Calculated properties

crystal; space group; functional; result; lab value
TaPt6Ga; Cmmm; MACE-MPA-0 (machine-learned potential); "shear modulus (Hill average) 81.71 GPa; Young's modulus (Hill average) 221.2 GPa; highest zone-centre vibration of the computed cell 188.8 cm⁻¹; energy relative to the P4/mmm order 27.27 meV/atom; Poisson's ratio (Hill average) 0.353; longitudinal speed of sound in a polycrystal 4.362 km/s"; -
CaAg2SnTe4; I-42m; PET-OMAD-S (machine-learned potential); "shear modulus (Hill average) 5.58 GPa; Young's modulus (Hill average) 15.85 GPa; elastic constant C11 46.64 GPa; elastic constant C12 39.46 GPa; elastic constant C13 33.82 GPa; elastic constant C33 30.54 GPa"; -
Zn4S2SeTe; Aem2; PET-OMAD-S (machine-learned potential); "shear modulus (Hill average) 29.20 GPa; Young's modulus (Hill average) 75.93 GPa; highest zone-centre vibration of the computed cell 309.2 cm⁻¹; energy relative to the I-42m order -7.290 meV/atom; Poisson's ratio (Hill average) 0.300; longitudinal speed of sound in a polycrystal 4.509 km/s"; -
BaBi2O6; C2/c; SevenNet-0 (machine-learned potential); "shear modulus (Hill average) 18.28 GPa; Young's modulus (Hill average) 50.58 GPa; Poisson's ratio (Hill average) 0.383; longitudinal speed of sound in a polycrystal 3.809 km/s; transverse speed of sound in a polycrystal 1.657 km/s; elastic Debye temperature 212.4 K"; -
TaCl3Br; C2/m; LDA; "shear modulus (Hill average) 11.70 GPa; Young's modulus (Hill average) 30.60 GPa; Poisson's ratio (Hill average) 0.307"; -
Zr2AgAuZn4; Amm2; MACE-MPA-0 (machine-learned potential); "shear modulus (Hill average) 35.88 GPa; Young's modulus (Hill average) 95.87 GPa; Poisson's ratio (Hill average) 0.336; longitudinal speed of sound in a polycrystal 4.046 km/s; transverse speed of sound in a polycrystal 2.012 km/s; elastic Debye temperature 258.7 K"; -
Be2Ge2P3Bi; C2; PET-MAD-S 1.6 (machine-learned potential); "shear modulus (Hill average) 49.48 GPa; Young's modulus (Hill average) 121.1 GPa; Poisson's ratio (Hill average) 0.224; longitudinal speed of sound in a polycrystal 5.333 km/s; transverse speed of sound in a polycrystal 3.181 km/s; elastic Debye temperature 387.8 K"; -
Zr4Ru8SnGe3; Pm-3m; PET-OMat-S (machine-learned potential); "shear modulus (Hill average) 97.12 GPa; Young's modulus (Hill average) 250.6 GPa; elastic constant C11 347.7 GPa; elastic constant C12 124.7 GPa; elastic constant C44 88.55 GPa; Poisson's ratio (Hill average) 0.290"; -
AlB2; P6/mmm; MACE-MPA-0 (machine-learned potential); "shear modulus (Hill average) 70.65 GPa; Young's modulus (Hill average) 193.4 GPa; elastic constant C11 439.7 GPa; elastic constant C12 193.3 GPa; elastic constant C13 150.3 GPa; elastic constant C33 363.5 GPa"; Young's modulus 412 GPa
ScTaZn4; P63mc; PET-OMAD-S (machine-learned potential); "shear modulus (Hill average) 60.44 GPa; Young's modulus (Hill average) 154.9 GPa; elastic constant C11 202.3 GPa; elastic constant C12 73.99 GPa; elastic constant C13 79.31 GPa; elastic constant C33 194.8 GPa"; -
KCoO2; P63/mmc; AM05; "shear modulus (Hill average) 81.10 GPa; Young's modulus (Hill average) 203.5 GPa; elastic constant C11 267.2 GPa; elastic constant C12 90.31 GPa; elastic constant C13 69.39 GPa"; -
CsRbNa2SeS; Amm2; PET-MAD-S 1.6 (machine-learned potential); "shear modulus (Hill average) 11.22 GPa; Young's modulus (Hill average) 28.68 GPa; highest zone-centre vibration of the computed cell 223.0 cm⁻¹; energy relative to the Imm2 order -0.910 meV/atom; Poisson's ratio (Hill average) 0.278; longitudinal speed of sound in a polycrystal 3.274 km/s"; -
IrSn; R-3m; MACE-MPA-0 (machine-learned potential); "shear modulus (Hill average) 36.43 GPa; Young's modulus (Hill average) 101.8 GPa; energy relative to the P63/mmc structure 300.2 meV/atom; Poisson's ratio (Hill average) 0.398; longitudinal speed of sound in a polycrystal 3.874 km/s; transverse speed of sound in a polycrystal 1.596 km/s"; -
Co2CuIn2; I4/mmm; PET-OMat-S (machine-learned potential); "shear modulus (Hill average) 29.03 GPa; Young's modulus (Hill average) 79.52 GPa; Poisson's ratio (Hill average) 0.370; longitudinal speed of sound in a polycrystal 3.966 km/s; transverse speed of sound in a polycrystal 1.804 km/s; elastic Debye temperature 243.9 K"; -
Rb2Na2Li2SbP; Pm; PET-MAD-S 1.6+D3(BJ) (machine-learned potential); "shear modulus (Hill average) 8.92 GPa; Young's modulus (Hill average) 22.74 GPa; Poisson's ratio (Hill average) 0.275; longitudinal speed of sound in a polycrystal 3.315 km/s; transverse speed of sound in a polycrystal 1.848 km/s; elastic Debye temperature 196.1 K"; -
EuC2 (europium dicarbide); C2/c; PET-OMat-S (machine-learned potential); "shear modulus (Hill average) 29.70 GPa; Young's modulus (Hill average) 75.52 GPa; Poisson's ratio (Hill average) 0.271; longitudinal speed of sound in a polycrystal 4.038 km/s; transverse speed of sound in a polycrystal 2.262 km/s; elastic Debye temperature 292.8 K"; -